First-principles data

Compound; Symmetry; System; Method; Remark; Result
NiPSe₃; C2/m; (130) facet, terminated by 2 Se over Se; r²SCAN+rVV10; -; sphere-integrated magnetisation of the outermost nickel atoms 0.74 Bohr magnetons
Ni₂Ga₃; P3̄m1; Ga_Ni + Ni_Ga antisite pair, charge: 0; DFT (r2SCAN); -; total energy change on exchanging the positions of two nearby atoms 1.87 eV
Pd₄Ge; Cmmm; (010) facet, terminated by 2 Pd over Ge; DFT (r2SCAN); -; isotropic part of the surface stress tensor (positive for tension) 1.9 N/m
TiP₂S₆; R3; -; r²SCAN+rVV10; -; "calculated monolayer energy gap 1.61 eV; calculated smallest direct gap of the isolated layer 1.64 eV"
V₃Si₀.₅Ir₀.₅; Pm3̄n; randomly mixed alloy; DFT (r2SCAN); -; "mixing enthalpy 5.3 meV atom⁻¹; interaction parameter Ω 0.084 eV per shared site; total spin moment per atom 0.00 Bohr magnetons per atom; theoretical density 8.32 g/cm³; (V − V_Vegard)/V_Vegard 0.0 %"
Pt3Si; Pnma; neutral Pt vacancy, site 8d at 0.18 0.05 0.69, Pt-rich; DFT (r2SCAN); -; "unrelaxed defect formation energy 1.12 eV; Δμ_tot 0.0 Bohr magnetons"
La2MgPtO6; P21/c; Pt vacancy, in the growth that favours it most; r²SCAN with HSE06 band edges; further charges may be stable; E_form (EF at midgap) 1.47 eV
BaCaPd; Pmma; -; r²SCAN+rVV10; -; "nearest-neighbour spacing d(Pd–Pd) 2.90 Å; nearest-neighbour bond length d(Ca–Pd) 3.00 Å; nearest-neighbour bond length d(Ba–Pd) 3.19 Å"
cubic SrCoO₃; -; (100) facet, terminated by SrO over CoO₂; DFT (r2SCAN); -; workfunction 2.97 eV
Pb₀.₉₄₃Cd₀.₀₅₇Te; Fm3̄m; randomly mixed alloy; r²SCAN+rVV10; -; "mean first-shell distance R for Pb–Te pairs 3.24 Å; mean first-shell distance R for Cd–Te pairs 3.10 Å"
delafossite CuScO2; R-3m; Sc on Cu's site; r²SCAN with HSE06 band edges; -; "(-/2-) level relative to the valence band maximum 3.17 eV; (-/2-) level's depth below the conduction band minimum 0.43 eV"
GaAl₂P₃; Cc; (010) facet, terminated by GaAlP₂ over Al₂P₂, from the bulk band edges; DFT (r2SCAN); -; CBM depth below vacuum 3.88 eV